* Ni [Fm-3m], He migration by the interstitial mechanism, path: the lowest for long-range travel: RPBE migration barrier 0.12 eV
* diffusion of the interstitial O in bulk Pnma NiSi: r²SCAN+rVV10 (remark: the same calculation in r2SCAN missed its lab check; some host atoms leave their sites in the lowest form) migration energy 0.55 eV
* diffusion of the pair of substitutional Cu and a vacancy on Si sites in bulk tetragonal MoSi2: DFT (PBEsol) (remark: the same calculation in r2SCAN missed its lab check) migration energy 0.51 eV
* tetragonal Mo₂N [I4₁/amd], migration of the antimony interstitial: PBEsol on r²SCAN geometries (remark: not checked against measurements; the host's order may not be its lowest; the perfect host can distort, which makes this less sure) migration barrier in all three dimensions 1.79 eV, solution energy at the highest saddle point, relative to bulk Sb 9.01 eV
* argutite (GeO₂), migration of the silver interstitial, path: the lowest for long-range travel along one line, charge +2: r2SCAN meta-GGA (remark: not checked against measurements) migration barrier 0.31 eV, ΔVm (> 0 if the migration barrier rises under compression) -0.3 Å3
* cubic CoSi₂ [Fm-3m], migration of the cadmium interstitial: RPBE on r²SCAN geometries (remark: not checked against measurements) migration barrier in all three dimensions 2.46 eV, solution energy at the highest saddle point, relative to bulk Cd 5.72 eV
* W monovacancy on the mixed Si–W termination of C11b WSi₂(103), ideal cut: DFT (PBEsol) (remark: the same calculation in r2SCAN missed its lab check on pure metals' adatoms; a lower path may exist; may not be converged with the cell's size; uses lower magnetic states in which it wasn't relaxed; this ideal face wouldn't be stable in equilibrium) migration barrier along [010] 2.95 eV
* orthorhombic Ni₂Si [Pnma], migration of the germanium interstitial, axes b < a < c: RPBE on r²SCAN geometries (remark: not checked against measurements) migration energy along [010] 0.94 eV, migration barrier in all three dimensions 1.15 eV, solution energy at the highest saddle point, relative to bulk Ge 4.82 eV, energy of the true interstitial relative to the lowest-energy configuration, in which it occupies a host site 0.42 eV, activation energy for migration as a true interstitial, with no stop on a host atom's site 0.52 eV
* hexagonal TiB₂ [P6/mmm], migration of the gold interstitial: PBEsol on r²SCAN geometries (remark: not checked against measurements) migration barrier within the (001) plane 2.89 eV, upper bound on the 3D migration barrier 3.36 eV, energy of the true interstitial relative to the lowest-energy configuration, in which it occupies a host site 2.45 eV, activation energy for migration as a true interstitial, with no stop on a host atom's site 0.44 eV
* Mo [Im-3m], Be migration by the vacancy mechanism, on Mo's site, paired with a vacancy of Mo: PBEsol on r²SCAN geometries (remark: not checked against measurements) migration barrier in all three dimensions 1.14 eV, peak energy of the highest impurity–vacancy exchange step, measured from the most strongly bound impurity–vacancy pair 0.44 eV, vacancy–solute binding energy, positive for attraction -0.09 eV
* TiC [Fm-3m], Bi migration by the vacancy mechanism, on C's site, paired with a vacancy of C: optB86b-vdW on r²SCAN geometries (remark: not checked against measurements; activation energies built on it missed their lab check) migration barrier in all three dimensions 3.16 eV, peak energy of the highest impurity–vacancy exchange step, measured from the most strongly bound impurity–vacancy pair 1.80 eV
* cubic TaC [Fm-3m], vacancy-mediated migration of cadmium, on C's site, paired with a vacancy of C: PBEsol on r²SCAN geometries (remark: not checked against measurements; activation energies built on it missed their lab check) migration barrier in all three dimensions 3.16 eV, peak energy of the highest impurity–vacancy exchange step, measured from the most strongly bound impurity–vacancy pair 3.07 eV
* hexagonal Re [P6₃/mmc], vacancy-mediated migration of germanium, on Re's site, paired with a vacancy of Re: PBEsol on r²SCAN geometries (remark: not checked against measurements) migration barrier in all three dimensions 1.79 eV, peak energy of the highest impurity–vacancy exchange step, measured from the most strongly bound impurity–vacancy pair 0.83 eV, vacancy–solute binding energy, positive for attraction 0.41 eV
* diffusion of the substitutional Co–V_Ni complex along the [1-10]-axis Σ3 (111) symmetric tilt grain boundary of NiAl (CsCl type): DFT (PBEsol) (remark: not checked against measurements; a lower path may exist) migration barrier along [1-10] 2.83 eV, migration barrier along [11-2] 2.83 eV, lowest activation energy for migration along the boundary minus that in the bulk -0.28 eV, migration barrier in the easiest direction minus the bulk's, plus the segregation energy -0.45 eV
* cubic Rh [Fm-3m], vacancy-mediated migration of calcium, on Rh's site, paired with a vacancy of Rh: optB86b-vdW on r²SCAN geometries (remark: not checked against measurements) migration barrier in all three dimensions 1.82 eV, peak energy of the highest impurity–vacancy exchange step, measured from the most strongly bound impurity–vacancy pair 0.33 eV, vacancy–solute binding energy, positive for attraction 0.48 eV
* cubic NbC [Fm-3m], vacancy-mediated migration of manganese, on C's site, paired with a vacancy of C: r2SCAN meta-GGA (remark: not checked against measurements; activation energies built on it missed their lab check) migration barrier in all three dimensions 2.09 eV, peak energy of the highest impurity–vacancy exchange step, measured from the most strongly bound impurity–vacancy pair 0.73 eV
* cubic Ag [Fm-3m], vacancy-mediated migration of antimony, on Ag's site, paired with a vacancy of Ag: PBEsol on r²SCAN geometries (remark: not checked against measurements) migration barrier in all three dimensions 0.75 eV, peak energy of the highest impurity–vacancy exchange step, measured from the most strongly bound impurity–vacancy pair 0.59 eV, vacancy–solute binding energy, positive for attraction 0.14 eV
* diffusion of the Al self-interstitial in bulk corundum Al2O3, charge +3: DD-PBE0 (remark: the same calculation in r2SCAN missed its lab check; no finite-size charge correction) migration energy 1.45 eV
* hexagonal NbN [P-6m2], vacancy-mediated migration of germanium, on Nb's site, paired with a vacancy of Nb: optB86b-vdW on r²SCAN geometries (remark: not checked against measurements; activation energies built on it missed their lab check) migration barrier within the (001) plane 2.34 eV, upper bound on the 3D migration barrier 3.37 eV, peak energy of the highest impurity–vacancy exchange step, measured from the most strongly bound impurity–vacancy pair 0.08 eV
* diffusion of the interstitial F along the (113) twin boundary in C54 TiSi2, with a the shortest axis and c the longest: DFT (PBEsol) (remark: not checked against measurements; some host atoms leave their sites in the lowest form) migration barrier along [1-10] 1.46 eV, migration barrier in the plane, perpendicular to [1-10] 1.46 eV, lowest activation energy for migration along the boundary minus that in the bulk 1.17 eV, migration barrier in the easiest direction minus the bulk's, plus the segregation energy -1.14 eV
* cubic NiSi₂ [Fm-3m], vacancy-mediated migration of bismuth, on Si's site, paired with a vacancy of Si: PBEsol on r²SCAN geometries (remark: not checked against measurements; an upper bound; activation energies built on it missed their lab check) migration barrier in all three dimensions 1.50 eV, peak energy of the highest impurity–vacancy exchange step, measured from the most strongly bound impurity–vacancy pair 0.51 eV
* Ta4N3 [I4/mmm], Au migration by the interstitial mechanism, vacancy-ordered rock-salt structure: PBEsol on r²SCAN geometries (remark: not checked against measurements; a lower path may be missing) migration barrier within the (001) plane 4.53 eV, upper bound on the 3D migration barrier 4.98 eV, solution energy at the highest saddle point, relative to bulk Au 10.39 eV
* cubic WN [Pm-3m], migration of the rhodium interstitial: PBEsol on r²SCAN geometries (remark: not checked against measurements) migration barrier in all three dimensions 4.83 eV, solution energy at the highest saddle point, relative to bulk Rh 7.21 eV
* diffusion of the O vacancy along the Σ5 (310)[001] symmetric tilt grain boundary in rock-salt MgO, charge +2: DFT (PBEsol) (remark: the same calculation in r2SCAN missed its lab check; no finite-size charge correction) migration barrier along [001] 1.49 eV, migration barrier along [1-30] 2.06 eV, lowest activation energy for migration along the boundary minus that in the bulk -0.59 eV